Calculations on Sn2CGe (Pmc21, orthorhombic) with mBEEF yield a D(E) averaged from about 0.4 eV below to about 0.4 eV above EF of 0.082 states/eV per atom.
Calculations on P incorporated on the O sublattice (P(O)) in cubic rhenium trioxide (1 of 24 replaced) with SOGGA yield a D(E) averaged from about 0.4 eV below to about 0.4 eV above EF of 0.281 states/eV per atom.
With HSE12, we obtain for a neutral vacant Sr site (Va(Sr)) in Sr2Pd4GeBi3 (P-4m2, tetragonal) (30-atom host supercell) a D(E) averaged from about 0.4 eV below to about 0.4 eV above EF of 0.390 states/eV per atom.
Calculations on a neutral Cu-on-Al antisite in TiCuAl (P-6m2) (36-atom cell) with HSE06 hybrid DFT yield a D(E) averaged from about 0.4 eV below to about 0.4 eV above EF of 0.578 states/eV per atom.
With WC, we obtain for ScSn2Ge (Cmcm, orthorhombic) a D(E) averaged from about 0.4 eV below to about 0.4 eV above EF of 0.426 states/eV per atom.
With r²SCAN+SOC, we obtain for a neutral N vacancy (site 1 of 2) in Al5N4As (Cm) (30-atom cell) a D(E) averaged from about 0.4 eV below to about 0.4 eV above EF of 0.088 states/eV per atom.
With HSE06 hybrid DFT, we obtain for a neutral vacant S site (Va(S)) (site 2 of 2) in Sc5PS4 (Immm, orthorhombic) (30-atom host supercell) a D(E) averaged from about 0.4 eV below to about 0.4 eV above EF of 0.396 states/eV per atom.
Calculations on Ba2Zn3GaSn4 (P-4m2, tetragonal) with DFT (PBEsol) yield a D(E) averaged from about 0.4 eV below to about 0.4 eV above EF of 0.292 states/eV per atom.